DFT results

| Compound | Space group | Case | Functional | DOS near EF (about ±0.4 eV) [states/eV per atom] |
|---|---|---|---|---|
| Ba2MgAu6Si (barium magnesium gold silicide) | R-3m | silver substitutional on gold (Ag_Au), site fraction 1/18 | r²SCAN+SOC | 0.396 |